Calculated properties

A gain peak (mostly the O-H stretch of OH bonded to Si) in the infrared difference spectrum (after less before, reacting groups only, field normal to the surface, 20 cm-1 line width) of the step O-H* + SiH3(NiPr2) → O-SiH3* + HNiPr2 on a-SiO2 surface at a coverage of 4.1 OH/nm² (simulation cell of 1.5 nm²) was studied in r2SCAN+rVV10 (remark: such values missed their lab check in r2SCAN+rVV10; one small patch, and a learned potential made the glass; the product may have lower forms), where its harmonic vibrational frequency equals 3753 cm^-1.

The band of the bend of SiH bonded to three Si (2 modes per cell) at the reacting site before the step Si-H* + HfCl4 → Si-HfCl3* + HCl on Si(110), with one H on each top Si atom (1.3 nm² cell) was studied in r2SCAN+rVV10, where its mean harmonic wavenumber weighted by IR intensity equals 629 cm^-1 and its harmonic wavenumber with deuterium substituted for hydrogen equals 470 cm^-1.

Within HSE06 at r2SCAN's lattice, the (B_Si–C_N) defect complex in β-Si3N4 (charge +1, C1 symmetry, local vibrational mode: the highest of 3) (remark: may lie within the host's longitudinal optical band) is found to have a harmonic frequency of 1178 cm^-1.